| compound | symmetry | method | remark | highest Γ-point phonon frequency [1/cm] |
|---|---|---|---|---|
| MgZnSe₂ | P3m1 | PET-OMAD-S (machine-learned potential) | without LO-TO splitting | 288 |
| IrPtO₄ | P4̄2₁m | MACE-MPA-0 (machine-learned potential) | without LO-TO splitting | 631 |
| RuCoCu2 | P3m1 | DFT (PBEsol) | without LO-TO splitting | 294 |
| RhNiAl₂ | P4/mmm | DFT (PBE) | without LO-TO splitting | 384 |